DFT results

a shorted capacitor of polar (Pca21) HfO2 (001) between Ti-ended TiN(111) electrodes, 8 cation planes thick, rock-salt TiN strained to fit the film, abrupt single-domain model, polarization counted from cubic fluorite, with 1/2 O removed for each outermost cation at its top interface, at the bottom electrode by TASK on r2SCAN+rVV10 geometries (remark: the same calculation in r2SCAN+rVV10 missed its lab check; electrons in the film probably pin an interface's barrier; includes any change in the interface's bonding) -> Δφ_Bn on switching P from pointing toward the electrode to pointing away from it -0.27 eV
shorted capacitor of wurtzite Al0.67Sc0.33N (0001) on Al(111) and under Ru(0001), 8 cation planes thick, ordered alloy with zigzag chains of the rarer cation, fcc Al and hcp Ru strained to fit the film, abrupt single-domain model, at the bottom electrode by LDA on r2SCAN+rVV10 geometries (remark: the same calculation in r2SCAN+rVV10 missed its lab check; an electrode reconstructed; includes any change in the interface's bonding) -> Δφ_Bn on switching P from pointing toward the electrode to pointing away from it 0.12 eV
ferroelectric Pca2_1 HfO2(001) film sandwiched between C-terminated TiC(111) electrodes under short-circuit conditions, 8 cation planes thick, rock-salt TiC strained to fit the film, single domain, polarization counted from cubic fluorite by RPBE on r2SCAN+rVV10 geometries (remark: the same calculation in r2SCAN+rVV10 missed its lab check; an electrode reconstructed; an interface reacted; includes any change in the interface's bonding) -> Δφ_Bn on switching P from pointing toward the electrode to pointing away from it -1.15 eV
Pt(111)/wz-AlN(0001)/Pt(111) heterostructure under short-circuit conditions, 8 cation planes thick, fcc Pt strained to fit the film, abrupt single-domain model, with 1/3 H added for each outermost cation at its top interface, at the bottom electrode by LDA on r2SCAN+rVV10 geometries (remark: the same calculation in r2SCAN+rVV10 missed its lab check; an electrode reconstructed; includes any change in the interface's bonding) -> Δφ_Bn on switching P from pointing toward the electrode to pointing away from it 0.05 eV